{"formula": "α-quartz germanium(IV) oxide", "sg": "P3₁21, #152", "case": "interstitial palladium diffusion, path: the lowest for long-range travel along one line, charge 0", "xc": "DFT-PBEsol", "remark": "a rival form or path lies close; not checked against measurements", "ΔP_min, lowest principal value of the transition-state elastic dipole tensor less the orientational average of the ground-state one (P > 0 for expansion) [eV]": -4.0, "middle principal value of the elastic dipole difference between the transition state and the orientational average of the ground state, positive for expansion [eV]": 1.6, "largest principal value of the saddle-point elastic dipole tensor relative to the orientationally averaged ground-state dipole tensor (positive for lattice expansion) [eV]": 2.7}